r2SCAN+rVV10 predicts that SrSn₃I₈ (strontium tin iodide) in R3̄m, no. 166 has an E_exfol of 10.9 meV/Å^2, an E_exf of 65 meV atom⁻¹ and an exfoliation energy E_exf referenced to a more stable stacking sequence of 11.1 meV/Å^2.

r2SCAN+rVV10 predicts that TaHS2 in R3m has a cohesive energy per atom with spin-orbit coupling (SOC) of 5.09 eV/atom.

r2SCAN+rVV10 gives C24H16Cd2N18 in P-1 a monolayer thickness between outermost atomic centers of 11.51 Å, a bulk interlayer spacing of 9.35 Å and a min. interlayer contact length of 2.27 Å.

PBE0 predicts that C on O's site next to interstitial Ga in β-Ga2O3 in C2/m (remark: C_O–Ga_i(+6) may not be converged) has a binding energy Eb for C_O (q = +3) + Gaᵢ (q = +3) → (C_O–Gaᵢ) (q = +6) (isolated defects minus complex) of -1.57 eV.